Simulation summary

## Cr2InCl6 (space group P-31m), (11-20) surface, 12.4 Å film
hybrid DFT (HSE06) results
calculated E_g: 1.47 eV